DFT results

crystal, case, functional, remark, result
bare platinum(111), "reaction HfCp(NMe2)3 → Hf(C5H5)(NMe2)2* + NMe2* (HfCp(NMe2)3 = (cyclopentadienyl)tris(dimethylamido)hafnium), supercell area of 1.07 nm²", optB88-vdW//r2SCAN+rVV10, not checked against measurements; its electronic state is in doubt; other bonds change too, "final-state energy with products adsorbed, relative to reactants at infinite separation -2.66 eV"
amorphous HfO2 with 6.7 OH per nm², "reaction Hf(NMe2)4 → HfC8H24N4(H)* (in which the surface's O-H bond parts, with what it took from the surface in brackets; Hf(NMe2)4 = tetrakis(dimethylamido)hafnium) at a full inhibitor layer of pinacolborane (bound by HBpin + H* → BC6H12O2* + H2; 3.3 per nm²), less one molecule per cell,, 1.19 nm² cell", ωB97M-V//r2SCAN+rVV10, not checked against measurements; one patch of a glass that a learned potential made, "final-state energy with products adsorbed, relative to reactants at infinite separation -0.71 eV"
bare copper(111), "reaction C6H9* + H2O → BuCCH + OH* at a full inhibitor layer of 1-hexyne (bound by BuCCH → C6H9* + ½ H2; 6.1 per nm²), supercell area of 1.48 nm²", RPBE//r2SCAN+rVV10, r2SCAN+rVV10 missed its lab check on layers' densities and losses; other bonds change too, reaction energy from the separated reactants to the separated products 0.15 eV; product desorption energy -1.28 eV
bare ruthenium(0001), "reaction C6H9* + H2O → BuCCH + OH* at a full inhibitor layer of 1-hexyne (bound by BuCCH → C6H9* + ½ H2; 6.3 per nm²), supercell area of 1.57 nm²", rev-vdW-DF2//r2SCAN+rVV10, r2SCAN+rVV10 missed its lab check on layers' densities and losses; other bonds change too, "final-state energy with products adsorbed, relative to reactants at infinite separation 0.50 eV; reaction energy from the separated reactants to the separated products 2.17 eV; product desorption energy 1.67 eV"
"Si0.5Ge0.5(100) with Si–Ge dimers each carrying OH on the Si and H on the Ge, the OH alternating sides along the row", "reaction O-H* + Ru(tmm)(CO)3 → O-Ru(CO)3(tmm·H)* (Ru(tmm)(CO)3 = tricarbonyl(trimethylenemethane)ruthenium), supercell area of 1.22 nm²", r2SCAN+rVV10, not checked against measurements; one random arrangement of the alloy, "final-state energy with products adsorbed, relative to reactants at infinite separation -0.73 eV"
β-Si3N4(0001) terminated with 6.0 Cl/nm² and 6.0 NH/nm², "reaction HfCl4 → HfCl4 (which only trades Cl with the surface, and is left with no bond to it), supercell area of 1.50 nm²", ωB97M-V//r2SCAN+rVV10, "not checked against measurements; a product has no bond to the surface, and might desorb", "final-state energy with products adsorbed, relative to reactants at infinite separation -0.37 eV"
bare tungsten(110), "reaction C7H18NO2Si* → C3H8N* + C4H10O2Si* at a full inhibitor layer of (3-aminopropyl)triethoxysilane (bound by APTES → SiC7H18NO2* + C2H5O*; 1.3 per nm²), supercell area of 1.48 nm²", RPBE//r2SCAN+rVV10, r2SCAN+rVV10 missed its lab check on layers' densities and losses; the products may lie far above their lowest places, ΔEr (products adsorbed on the surface) 0.05 eV
"Si(100)-(2×1), with one OH and one H on each dimer, and every OH on the same side of the row", "reaction O-H* + Ru(dmbd)(CO)3 → O-Ru(CO)3(dmbd·H)* (Ru(dmbd)(CO)3 = tricarbonyl(2,3-dimethylbutadiene)ruthenium), 1.18 nm² cell", rev-vdW-DF2//r2SCAN+rVV10, not checked against measurements, "final-state energy with products adsorbed, relative to reactants at infinite separation -0.30 eV"
clean TiN(100) surface, "reaction RuO4 → RuO3* + O* at a full inhibitor layer of 1-octanethiol (bound by OctSH → C8H17S* + ½ H2; 5.6 per nm²), less one molecule per cell,, supercell area of 1.78 nm²", r2SCAN+rVV10, not checked against measurements; the reference layer relaxed to a lower form, "final-state energy with products adsorbed, relative to reactants at infinite separation -5.28 eV"
bare molybdenum(110), "reaction Si(NCO)4 → Si(NCO)3* + NCO* at a full inhibitor layer of aniline (bound by aniline → C6H6N* + ½ H2; 2.6 per nm²), supercell area of 1.54 nm²", optB88-vdW//r2SCAN+rVV10, not checked against measurements, "final-state energy with products adsorbed, relative to reactants at infinite separation 0.47 eV"
"methylated amorphous SiO2 (a model of SiOCH), with 2.8 Si-CH3 and 1.4 OH per nm²", "reaction O-[C3H9Si]* + Ir(MeCp)(chd) → O-Ir(chd)* + [C3H9Si]MeCp (Ir(MeCp)(chd) = (1,3-cyclohexadiene)(methylcyclopentadienyl)iridium) at a full inhibitor layer of (dimethylamino)trimethylsilane (bound by SiMe3(NMe2) + H* → SiC3H9* + C2H7N; 0.7 per nm²), 1.45 nm² cell", HSE06-D3(BJ)//r2SCAN+rVV10, not checked against measurements; one patch of a glass that a learned potential made; the slab may have a lower form, "final-state energy with products adsorbed, relative to reactants at infinite separation 2.60 eV; reaction energy from the separated reactants to the separated products 2.74 eV"
bare cobalt(0001), "reaction [C2H5O]* + MoCl5 → Cl* + [C2H5O]MoCl4* at a full inhibitor layer of ethanol (bound by EtOH → C2H5O* + ½ H2; 5.4 per nm²), supercell area of 1.47 nm²", r2SCAN+rVV10, not checked against measurements, "final-state energy with products adsorbed, relative to reactants at infinite separation -2.61 eV"
distorted bare cubic TaN(100) surface, "reaction Ru(dmbd)(CO)3 → C9H9O3Ru* + H* (by C-H scission, with the H going to the surface's N; Ru(dmbd)(CO)3 = tricarbonyl(2,3-dimethylbutadiene)ruthenium), supercell area of 1.54 nm²", r2SCAN+rVV10, not checked against measurements; a structure isn't fully relaxed; the ideal slab's distortion is peculiar to this cell, "final-state energy with products adsorbed, relative to reactants at infinite separation -2.49 eV"